Computed values

r²SCAN, with independent particles predicts that Ruddlesden–Popper O10Sr4V3 has an extinction coefficient k of the film at 365 nm of 0.81 and a Re(ñ) of the film at 365 nm of 2.45.
r²SCAN, with independent particles gives TaCoSi (Pnma) an extinction coefficient k of the film at 365 nm of 2.49 and a Re(ñ) of the film at 365 nm of 2.78.
r²SCAN, with independent particles predicts that β-MoB (Cmcm) has an extinction coefficient k of the film at 365 nm of 2.15 and a Re(ñ) of the film at 365 nm of 2.76.
r²SCAN+rVV10, with independent particles gives MnS4Ta2 (#164) an extinction coefficient k of the film at 365 nm of 1.61 and a Re(ñ) of the film at 365 nm of 3.34.
r²SCAN, with independent particles gives CaGdO2 (#166) an extinction coefficient k of the film at 365 nm of 0.30 and a Re(ñ) of the film at 365 nm of 1.01.
r²SCAN+rVV10 with the gap of HSE06, with independent particles gives B4MoY (#55) an extinction coefficient k of the film at 365 nm of 2.69 and a Re(ñ) of the film at 365 nm of 2.99.
r²SCAN, with independent particles predicts that Pm6Se4Zn (#63) has an extinction coefficient k of the film at 365 nm of 1.28 and a Re(ñ) of the film at 365 nm of 1.73.
r²SCAN, with independent particles gives ZnNb3S6 (P6322) an extinction coefficient k of the film at 365 nm of 1.72 and a Re(ñ) of the film at 365 nm of 2.81.
r²SCAN with the gap of HSE06, with independent particles gives Cs6F16Ni5 (#64) an extinction coefficient k of the film at 365 nm of 0.00 and a Re(ñ) of the film at 365 nm of 1.52.
r²SCAN, with independent particles predicts that Cu5Ga2Pd (#55) has an extinction coefficient k of the film at 365 nm of 2.22 and a Re(ñ) of the film at 365 nm of 1.55.
r²SCAN, with independent particles gives Sr7Pt3 (P63mc) an extinction coefficient k of the film at 365 nm of 1.57 and a Re(ñ) of the film at 365 nm of 1.87.
r²SCAN+U with the gap of HSE06, with independent particles gives AsO10V3 (#2) an extinction coefficient k of the film at 365 nm of 0.00 and a Re(ñ) of the film at 365 nm of 2.30.
r²SCAN, with independent particles gives As4Ba3Cu4 (#12) an extinction coefficient k of the film at 365 nm of 1.71 and a Re(ñ) of the film at 365 nm of 2.55.
r²SCAN with the gap of HSE06, with independent particles gives NaNbO2 (P63/mmc) an extinction coefficient k of the film at 365 nm of 1.07 and a Re(ñ) of the film at 365 nm of 3.19.
r²SCAN, with independent particles predicts that beta-silver selenide has an extinction coefficient k of the film at 365 nm of 1.93 and a Re(ñ) of the film at 365 nm of 2.77.
r²SCAN, with independent particles gives SiSn2Ti6 (#189) an extinction coefficient k of the film at 365 nm of 2.58 and a Re(ñ) of the film at 365 nm of 2.15.
r²SCAN, with independent particles predicts that GaMg7 (#187) has an extinction coefficient k of the film at 365 nm of 3.42 and a Re(ñ) of the film at 365 nm of 0.37.
r²SCAN, with independent particles predicts that hafnium tin carbide MAX phase has an extinction coefficient k of the film at 365 nm of 2.51 and a Re(ñ) of the film at 365 nm of 2.51.
r²SCAN, with independent particles gives AlCNbTi (#164) an extinction coefficient k of the film at 365 nm of 2.41 and a Re(ñ) of the film at 365 nm of 3.14.
r²SCAN+U with the gap of HSE06, with independent particles predicts that Ruddlesden-Popper F7K3Ni2 has an extinction coefficient k of the film at 365 nm of 0.00 and a Re(ñ) of the film at 365 nm of 1.51.
r²SCAN, with independent particles predicts that Nd2Rh4Sn3 (#64) has an extinction coefficient k of the film at 365 nm of 2.40 and a Re(ñ) of the film at 365 nm of 2.41.
r²SCAN, with independent particles predicts that Ba2Ni5Si4 (#12) has an extinction coefficient k of the film at 365 nm of 1.82 and a Re(ñ) of the film at 365 nm of 2.17.
r²SCAN, with independent particles predicts that Al2OSc6 (#225) has an extinction coefficient k of the film at 365 nm of 1.83 and a Re(ñ) of the film at 365 nm of 1.86.
r²SCAN, with independent particles gives Ti3SiC2 (P63/mmc) an extinction coefficient k of the film at 365 nm of 2.51 and a Re(ñ) of the film at 365 nm of 2.71.